DFT results

glassy Se-Ge-Sb-Te (23 at.% Ge, 18 at.% Sb and 18 at.% Te, balance Se) was studied in r2SCAN+rVV10 (remark: a learned potential made the glass), where its average BEC of Ge equals 2.29 e, its average BEC of Sb equals 3.21 e, its average BEC of Se equals -1.97 e and its average BEC of Te equals -1.56 e. Within r2SCAN+rVV10, glassy hafnium tantalum lanthanum oxide (Ta/(Hf+Ta+La) = 0.25, La/(Hf+Ta+La) = 0.21) (remark: a learned potential made the glass) is found to have a Cahill-Watson-Pohl minimum thermal conductivity at T = 300 K of 0.82 W/m-K, a high-temperature limit of the Cahill-Pohl minimum thermal conductivity of 0.89 W/m-K, a speed of sound (longitudinal) of 4.45 km/s and a shear wave velocity of 2.28 km/s. glassy SiON (40.7 at.% Si, 14.8 at.% O and 44.4 at.% N) was studied in r2SCAN+rVV10 (remark: a learned potential made the glass), where its Cahill-Watson-Pohl minimum thermal conductivity at T = 300 K equals 1.5 W/m-K, its high-temperature limit of the Cahill-Pohl minimum thermal conductivity equals 2.2 W/m-K, its speed of sound (longitudinal) equals 9.27 km/s and its shear wave velocity equals 5.42 km/s. glassy Se-Ge (14 at.% Ge, balance Se) was studied in r2SCAN+rVV10 (remark: a learned potential made the glass), where its density equals 4.18 g/cm^3. Within r2SCAN+rVV10, glassy aluminum magnesium zirconium oxide (Mg/(Al+Mg+Zr) = 0.22, Zr/(Al+Mg+Zr) = 0.12) (remark: a learned potential made the glass) is found to have a density of 3.44 g/cm^3. amorphous Si54Al33Ca13 oxide was studied in r2SCAN+rVV10 (remark: a learned potential made the glass; the cells have voids), where its specific heat capacity in the harmonic approximation at 100 K equals 0.271 J/g·K, its specific heat capacity in the harmonic approximation at 150 K equals 0.426 J/g·K, its specific heat capacity in the harmonic approximation at 200 K equals 0.554 J/g·K, its specific heat capacity in the harmonic approximation at 250 K equals 0.660 J/g·K, its specific heat capacity in the harmonic approximation at 300 K equals 0.748 J/g·K and its specific heat capacity in the harmonic approximation at 400 K equals 0.877 J/g·K. Within a learned potential, amorphous Si71Sc29 oxide is found to have a density of 2.563 g/cm^3, a number density of atoms of 70.325 atoms/nm³ and a mean coordination of the cations of 4.412. Within r2SCAN+rVV10, glassy SiBaON (34.2 at.% Si, 1.8 at.% Ba, 51.9 at.% O and 12.2 at.% N) (remark: a learned potential made the glass) is found to have a density of 2.58 g/cm^3.